Computed values

HSE06 gives holes in LiHoO2 (space group P21/c) a highest power factor over relaxation time (300 K) of 51 ×10¹⁰ W/(m K² s), a highest power factor over relaxation time (600 K) of 66 ×10¹⁰ W/(m K² s) and a highest power factor over relaxation time (900 K) of 67 ×10¹⁰ W/(m K² s). HSE06 with spin–orbit coupling predicts that holes in Ca₂ZrSi₄O₁₂ (space group P2₁/m) has a highest power factor over relaxation time (300 K) of 8.1 ×10¹⁰ W/(m K² s), a highest power factor over relaxation time (600 K) of 11 ×10¹⁰ W/(m K² s) and a highest power factor over relaxation time (900 K) of 12 ×10¹⁰ W/(m K² s). r2SCAN with spin–orbit coupling gives holes in CuSe₂Cl (space group P2₁/c) (remark: The undoped crystal's own electrons and holes change the coefficient by 10 μV/K or more up to 10¹⁸ per cm³ at 600 K and up to 10¹⁹ at 900 K, and the second set's often at heavier doping and lower temperature too. Those values, of which some even have their sign reversed, hang on the gap, and on giving electrons and holes the same relaxation time. r2SCAN usually makes a gap too narrow. HSE06 gives these bands a gap of 1.52 eV) a highest power factor over relaxation time (300 K) of 11 ×10¹⁰ W/(m K² s), a highest power factor over relaxation time (600 K) of 19 ×10¹⁰ W/(m K² s) and a highest power factor over relaxation time (900 K) of 23 ×10¹⁰ W/(m K² s). r2SCAN with spin–orbit coupling predicts that holes in Sr₄BiAsO (space group I4mm) has a highest power factor over relaxation time (300 K) of 5.6 ×10¹⁰ W/(m K² s), a highest power factor over relaxation time (600 K) of 10 ×10¹⁰ W/(m K² s) and a highest power factor over relaxation time (900 K) of 16 ×10¹⁰ W/(m K² s). r2SCAN with spin–orbit coupling gives holes in AgCd₂GaSe₄ (space group Pm) (remark: The undoped crystal's own electrons and holes change the coefficient by 10 μV/K or more up to 10²⁰ per cm³ at 300 K, up to 10²⁰ at 600 K and up to 10²⁰ at 900 K, and the second set's often at heavier doping and lower temperature too. Those values, of which some even have their sign reversed, hang on the gap, and on giving electrons and holes the same relaxation time. r2SCAN usually makes a gap too narrow. HSE06 gives these bands a gap of 0.02 eV) a highest power factor over relaxation time (300 K) of 11 ×10¹⁰ W/(m K² s), a highest power factor over relaxation time (600 K) of 16 ×10¹⁰ W/(m K² s) and a highest power factor over relaxation time (900 K) of 16 ×10¹⁰ W/(m K² s). r2SCAN with spin–orbit coupling gives holes in Cu3PS4 (space group Pmn21) (remark: The undoped crystal's own electrons and holes change the coefficient by 10 μV/K or more up to 10¹⁸ per cm³ at 900 K, and the second set's often at heavier doping and lower temperature too. Those values hang on the gap, and on giving electrons and holes the same relaxation time. r2SCAN usually makes a gap too narrow. HSE06 gives these bands a gap of 2.24 eV) a highest power factor over relaxation time (300 K) of 11 ×10¹⁰ W/(m K² s), a highest power factor over relaxation time (600 K) of 31 ×10¹⁰ W/(m K² s) and a highest power factor over relaxation time (900 K) of 48 ×10¹⁰ W/(m K² s). HSE06 with spin–orbit coupling gives holes in CaPtP (space group Pmc2₁) a highest power factor over relaxation time (300 K) of 2.1 ×10¹⁰ W/(m K² s), a highest power factor over relaxation time (600 K) of 5.5 ×10¹⁰ W/(m K² s) and a highest power factor over relaxation time (900 K) of 9.5 ×10¹⁰ W/(m K² s). HSE06 predicts that holes in NdRh₃C (space group Pm-3m) has a highest power factor over relaxation time (600 K) of 0.038 ×10¹⁰ W/(m K² s) and a highest power factor over relaxation time (900 K) of 0.66 ×10¹⁰ W/(m K² s). r2SCAN with spin–orbit coupling gives holes in Cu₂ZnGeTe₄ (space group I-4) (remark: The undoped crystal's own electrons and holes change the coefficient by 10 μV/K or more up to 10²⁰ per cm³ at 300 K, up to 10²⁰ at 600 K and up to 10²⁰ at 900 K, and the second set's often at heavier doping and lower temperature too. Those values, of which some even have their sign reversed, hang on the overlap, and on giving electrons and holes the same relaxation time. r2SCAN can close a real gap. HSE06 gives these bands a gap of 0.37 eV) a highest power factor over relaxation time (with a coefficient of at least 100 microvolt per K, 600 K) of 13 ×10¹⁰ W/(m K² s) and a highest power factor over relaxation time (with a coefficient of at least 100 microvolt per K, 900 K) of 36 ×10¹⁰ W/(m K² s). HSE06 with spin–orbit coupling predicts that holes in RbAl(NH₂)₄ (space group P4/n) (remark: The holes are so heavy that they may hop rather than move in bands, which the calculation assumes) has a highest power factor over relaxation time (300 K) of 12 ×10¹⁰ W/(m K² s), a highest power factor over relaxation time (600 K) of 18 ×10¹⁰ W/(m K² s) and a highest power factor over relaxation time (900 K) of 18 ×10¹⁰ W/(m K² s). HSE06 with spin–orbit coupling predicts that holes in lithium tetraborate (Li₂B₄O₇) (space group I4₁cd) (remark: The holes are so heavy that they may hop rather than move in bands, which the calculation assumes) has a highest power factor over relaxation time (300 K) of 9.1 ×10¹⁰ W/(m K² s), a highest power factor over relaxation time (600 K) of 7.4 ×10¹⁰ W/(m K² s) and a highest power factor over relaxation time (900 K) of 6.0 ×10¹⁰ W/(m K² s). r2SCAN with spin–orbit coupling predicts that electrons in MgBeSi₂As₄ (space group I-4) has a highest power factor over relaxation time (300 K) of 11 ×10¹⁰ W/(m K² s), a highest power factor over relaxation time (600 K) of 40 ×10¹⁰ W/(m K² s) and a highest power factor over relaxation time (900 K) of 78 ×10¹⁰ W/(m K² s). HSE06 with spin–orbit coupling gives holes in iridium(III) selenide (Ir₂Se₃) (space group R-3c) a highest power factor over relaxation time (300 K) of 13 ×10¹⁰ W/(m K² s), a highest power factor over relaxation time (600 K) of 34 ×10¹⁰ W/(m K² s) and a highest power factor over relaxation time (900 K) of 53 ×10¹⁰ W/(m K² s). HSE06 with spin–orbit coupling predicts that holes in LiSrTa2O6(OH) (space group Ama2) has a highest power factor over relaxation time (300 K) of 14 ×10¹⁰ W/(m K² s), a highest power factor over relaxation time (600 K) of 37 ×10¹⁰ W/(m K² s) and a highest power factor over relaxation time (900 K) of 50 ×10¹⁰ W/(m K² s). HSE06 with spin–orbit coupling predicts that holes in LaTaS₄ (space group I4₁/amd) has a highest power factor over relaxation time (300 K) of 10 ×10¹⁰ W/(m K² s), a highest power factor over relaxation time (600 K) of 21 ×10¹⁰ W/(m K² s) and a highest power factor over relaxation time (900 K) of 31 ×10¹⁰ W/(m K² s). r2SCAN with spin–orbit coupling gives electrons in InAsSe₃ (space group Cmc2₁) (remark: The undoped crystal's own electrons and holes change the coefficient by 10 μV/K or more up to 10¹⁸ per cm³ at 900 K, and the second set's often at heavier doping and lower temperature too. Those values hang on the gap, and on giving electrons and holes the same relaxation time. r2SCAN usually makes a gap too narrow. HSE06 gives these bands a gap of 1.12 eV) a highest power factor over relaxation time (with a coefficient of at least 100 microvolt per K, 300 K) of 7.8 ×10¹⁰ W/(m K² s) and a highest power factor over relaxation time (with a coefficient of at least 100 microvolt per K, 600 K) of 37 ×10¹⁰ W/(m K² s). r2SCAN with spin–orbit coupling gives electrons in ZnSb₂ (space group P2₁/c) (remark: The undoped crystal's own electrons and holes change the coefficient by 10 μV/K or more up to 10¹⁸ per cm³ at 600 K and up to 10¹⁹ at 900 K, and the second set's often at heavier doping and lower temperature too. Those values hang on the gap, and on giving electrons and holes the same relaxation time. r2SCAN usually makes a gap too narrow. HSE06 gives these bands a gap of 0.80 eV) a highest power factor over relaxation time (with a coefficient of at least 100 microvolt per K, 300 K) of 10 ×10¹⁰ W/(m K² s). HSE06 with spin–orbit coupling predicts that electrons in orthorhombic silicon diarsenide has a highest power factor over relaxation time (300 K) of 15 ×10¹⁰ W/(m K² s), a highest power factor over relaxation time (600 K) of 44 ×10¹⁰ W/(m K² s) and a highest power factor over relaxation time (900 K) of 73 ×10¹⁰ W/(m K² s). HSE06 with spin–orbit coupling predicts that electrons in monoclinic SiP2O7 (space group P21/c) has a highest power factor over relaxation time (300 K) of 3.0 ×10¹⁰ W/(m K² s), a highest power factor over relaxation time (600 K) of 7.9 ×10¹⁰ W/(m K² s) and a highest power factor over relaxation time (900 K) of 13 ×10¹⁰ W/(m K² s). HSE06 with spin–orbit coupling gives holes in HfNiSi (space group Pnma) a highest power factor over relaxation time (300 K) of 5.4 ×10¹⁰ W/(m K² s), a highest power factor over relaxation time (600 K) of 10 ×10¹⁰ W/(m K² s) and a highest power factor over relaxation time (900 K) of 9.9 ×10¹⁰ W/(m K² s). r2SCAN with spin–orbit coupling predicts that electrons in SrTi(BO₃)₂ (space group R-3) has a highest power factor over relaxation time (300 K) of 9.2 ×10¹⁰ W/(m K² s), a highest power factor over relaxation time (600 K) of 20 ×10¹⁰ W/(m K² s) and a highest power factor over relaxation time (900 K) of 20 ×10¹⁰ W/(m K² s). HSE06 with spin–orbit coupling gives electrons in InP₅ (space group Pmc2₁) a highest power factor over relaxation time (300 K) of 10 ×10¹⁰ W/(m K² s), a highest power factor over relaxation time (600 K) of 25 ×10¹⁰ W/(m K² s) and a highest power factor over relaxation time (900 K) of 38 ×10¹⁰ W/(m K² s). r2SCAN with spin–orbit coupling predicts that electrons in Y₃ScO₆ (space group Ia-3) has a highest power factor over relaxation time (300 K) of 3.3 ×10¹⁰ W/(m K² s), a highest power factor over relaxation time (600 K) of 8.5 ×10¹⁰ W/(m K² s) and a highest power factor over relaxation time (900 K) of 13 ×10¹⁰ W/(m K² s). HSE06 with spin–orbit coupling gives electrons in Ba₂Ge₅N₈ (space group Pmn2₁) a highest power factor over relaxation time (300 K) of 2.2 ×10¹⁰ W/(m K² s), a highest power factor over relaxation time (600 K) of 6.1 ×10¹⁰ W/(m K² s) and a highest power factor over relaxation time (900 K) of 14 ×10¹⁰ W/(m K² s). HSE06 with spin–orbit coupling predicts that holes in BiGa₂OF₇ (space group Imm2) has a highest power factor over relaxation time (300 K) of 32 ×10¹⁰ W/(m K² s), a highest power factor over relaxation time (600 K) of 50 ×10¹⁰ W/(m K² s) and a highest power factor over relaxation time (900 K) of 57 ×10¹⁰ W/(m K² s). r2SCAN with spin–orbit coupling predicts that electrons in Ag₂CdO₄ (space group I4₁/amd) (remark: The undoped crystal's own electrons and holes change the coefficient by 10 μV/K or more up to 10¹⁸ per cm³ at 600 K and up to 10¹⁹ at 900 K, and the second set's often at heavier doping and lower temperature too. Those values hang on the gap, and on giving electrons and holes the same relaxation time. r2SCAN usually makes a gap too narrow. HSE06 gives these bands a gap of 1.99 eV) has a highest power factor over relaxation time (300 K) of 18 ×10¹⁰ W/(m K² s), a highest power factor over relaxation time (600 K) of 40 ×10¹⁰ W/(m K² s) and a highest power factor over relaxation time (900 K) of 67 ×10¹⁰ W/(m K² s). r2SCAN with spin–orbit coupling gives electrons in calcium phosphide (Ca₃P₂) (space group C2/m) a highest power factor over relaxation time (300 K) of 17 ×10¹⁰ W/(m K² s), a highest power factor over relaxation time (600 K) of 34 ×10¹⁰ W/(m K² s) and a highest power factor over relaxation time (900 K) of 43 ×10¹⁰ W/(m K² s). r2SCAN with spin–orbit coupling gives holes in Ba4SeS3 (space group Cmmm) a highest power factor over relaxation time (300 K) of 23 ×10¹⁰ W/(m K² s), a highest power factor over relaxation time (600 K) of 56 ×10¹⁰ W/(m K² s) and a highest power factor over relaxation time (900 K) of 76 ×10¹⁰ W/(m K² s). HSE06 with spin–orbit coupling gives holes in wurtzite beryllium telluride a highest power factor over relaxation time (300 K) of 4.0 ×10¹⁰ W/(m K² s), a highest power factor over relaxation time (600 K) of 13 ×10¹⁰ W/(m K² s) and a highest power factor over relaxation time (900 K) of 24 ×10¹⁰ W/(m K² s). r2SCAN with spin–orbit coupling gives electrons in arsenic triselenide (As₂Se₃) (space group R-3m) (remark: The undoped crystal's own electrons and holes change the coefficient by 10 μV/K or more up to 10¹⁸ per cm³ at 600 K and up to 10¹⁹ at 900 K, and the second set's often at heavier doping and lower temperature too. Those values hang on the gap, and on giving electrons and holes the same relaxation time. r2SCAN usually makes a gap too narrow. HSE06 gives these bands a gap of 0.74 eV) a highest power factor over relaxation time (300 K) of 15 ×10¹⁰ W/(m K² s), a highest power factor over relaxation time (600 K) of 52 ×10¹⁰ W/(m K² s) and a highest power factor over relaxation time (900 K) of 95 ×10¹⁰ W/(m K² s). r2SCAN with spin–orbit coupling gives electrons in CdS (space group R3m) a highest power factor over relaxation time (300 K) of 1.6 ×10¹⁰ W/(m K² s), a highest power factor over relaxation time (600 K) of 4.4 ×10¹⁰ W/(m K² s) and a highest power factor over relaxation time (900 K) of 7.9 ×10¹⁰ W/(m K² s). r2SCAN with spin–orbit coupling predicts that holes in Sr3Se2S (space group P-3m1) has a highest power factor over relaxation time (300 K) of 6.0 ×10¹⁰ W/(m K² s), a highest power factor over relaxation time (600 K) of 14 ×10¹⁰ W/(m K² s) and a highest power factor over relaxation time (900 K) of 24 ×10¹⁰ W/(m K² s).